Computed values

Compound  Space group  System  experimental value  Method  Result
bcc vanadium metal  -  (311) slab, 5.9 Å thin film  V (bcc, Im-3m): mean surface energy = 2.5 J/m²  PBE  specific surface energy 2.72 J/m²
SnSi3O8  C2  -  -  PBEsol  Hill shear modulus 23.12 GPa; Young's modulus (Voigt–Reuss–Hill average) 41.38 GPa; aggregate shear-wave velocity VS 2.803 km/s; Debye temperature ΘD from the average sound velocity 359.8 K